Calculations on AgCu₂S₂O₁₀ (C2/m) (at 2.5 GPa) with r2SCAN meta-GGA yield a change in volume of -4.910 %. With HSE06 hybrid DFT, we obtain for LaLuAl₂O₆ (P3̄m1) (at 10 GPa) a change in volume of -5.045 %. Calculations on Ti₃Pd₅ (P4/mmm) (at 10 GPa) with r2SCAN meta-GGA yield a change in volume of -4.907 %. With r2SCAN meta-GGA, we obtain for BaTiRuO₆ (P3̄1m) (at 1.5 GPa) a change in volume of -2.276 %. Calculations on hexagonal zirconium(II) oxide (P6̄2m) (at 5 GPa) with r2SCAN meta-GGA yield a change in volume of -2.240 %. Calculations on ordered Pb₂SnSe₂.₅Te₀.₅ (P3m1) (at 8 GPa) with DFT (PBEsol) yield a change in volume of -11.21 %. Calculations on Fe₅GaIn₂ (P4/mmm) (at 10 GPa) with r2SCAN meta-GGA yield a change in volume of -6.989 %. With r2SCAN meta-GGA, we obtain for YRu2Cd3 (P6/mmm) (at 20 GPa) a change in volume of -12.11 %. Calculations on Hf₂V₃Co (R3̄m) (at 10 GPa) with r2SCAN meta-GGA yield a change in volume of -5.041 %. Calculations on Ti4Al2CN (P-31m) (at 5 GPa) with r2SCAN meta-GGA yield a change in volume of -2.975 %. With DFT (PBEsol), we obtain for Mo₆Co₇ mu phase (at 4.5 GPa) a change in volume of -1.486 %. With r2SCAN meta-GGA, we obtain for Zn₅HgSe₃Te₃ (P3m1) (at 0.5 GPa) a change in volume of -0.940 %. Calculations on Pt₃Ni₃GeSi₂ (I4̄m2) (at 4 GPa) with r2SCAN meta-GGA yield a change in volume of -1.945 %. With r2SCAN meta-GGA, we obtain for Ti₅Ga₂N₃ (R3̄m) (at 2 GPa) a change in volume of -1.064 %. Calculations on TiNb3S4Se4 (P3m1) (at 1.5 GPa) with r2SCAN+D3(BJ) yield a change in volume of -3.298 %. With r2SCAN meta-GGA, we obtain for Ni₂Ag₂In₅Bi (P3m1) (at 1 GPa) a change in volume of -1.419 %. Calculations on In₃Al₂BP₆ (P3m1) (at 3 GPa) with r2SCAN meta-GGA yield a change in volume of -3.409 %. With r2SCAN meta-GGA, we obtain for AgCu₂Bi₄ (R3̄m) (at 6 GPa) a change in volume of -7.282 %. Calculations on 4H-stannic sulfide (at 2 GPa) with r2SCAN+D3(BJ) yield a change in volume of -5.513 %. With DFT (PBEsol), we obtain for CaCrRh₂ (P4/mmm) (at 6 GPa) a change in volume of -4.164 %. Calculations on K₂AlF₆ (P3̄m1) (at 20 GPa) with r2SCAN meta-GGA yield a change in volume of -22.86 %. With r2SCAN meta-GGA, we obtain for Ca₂Au₄GaGe₃ (P4̄m2) (at 4 GPa) a change in volume of -4.139 %. Calculations on ordered Sn₀.₃₇₅Ge₀.₂₅Si₀.₃₇₅ (P3m1) (at 2 GPa) with r2SCAN meta-GGA yield a change in volume of -2.990 %. Calculations on V₃Mo₂Cr₄ (P3̄m1) (at 15 GPa) with r2SCAN meta-GGA yield a change in volume of -5.186 %.